DD-PBE0 on HSE06 geometries gives the W-vacancy pair (W_{In}–V_{Zn}) in monoclinic InGaZnO4 (space group P2/m) (Ga and Zn ordered in rows, charge 0, spin 1/2, on the In site with 6 O at a mean 2.19 Å, about C1 symmetry, nucleus: Zn with 5 O at 1.96 to 2.18 Å, 3.19 Å from the atom with the most spin) (remark: sensitive to the k-mesh; rough, as it's sensitive to the k-mesh; the isotropic part lacks core polarization) an isotropic ⁶⁷Zn hyperfine coupling a of 22.8 MHz and an axial ⁶⁷Zn hyperfine coupling b (A∥ = a + 2b) of 0.30 MHz. PBEsol on HSE06 geometries gives the La-Ta pair (La_{Hf}–Ta_{Hf}) in monoclinic HfO2 (space group P2_1/c) (charge +1, spin 1/2, about C1 symmetry, nucleus: Hf with 7 O at 2.02 to 2.49 Å, 2.04 Å from the atom with the most spin) a net spin on the atom (in its Voronoi cell) of -0.009 electrons.